Formula, Symmetry, Method, Result
Dy4Ni13C4, Cmmm, DFT (r2SCAN), elastic constant C44 58.2 GPa; elastic constant C55 56.1 GPa; elastic constant C66 82.8 GPa
Ni2B, "C2/m, monoclinic", DFT (r2SCAN), elastic constant C46 -5.1 GPa